Computed values

compound  system  method  remark  average distance from Ca to its bonded neighbors [angstrom]  shortest nearest-neighbour bond length at Ca sites [angstrom]  effective coordination number (ECN) of calcium  maximum calcium offset with respect to its site in the ideal structure [angstrom]  average distance from Sr to its bonded neighbors [angstrom]  shortest nearest-neighbour bond length at Sr sites [angstrom]
perovskite CaTiO3 with 4 Ca replaced by Sr and 4 Ti by Hf in a supercell of 8 formula units  one quasirandom arrangement, vanishing stress tensor, sp. gr. P1  r²SCAN+rVV10  not checked against measurements  2.469  2.302  6.8  0.53  2.681  2.446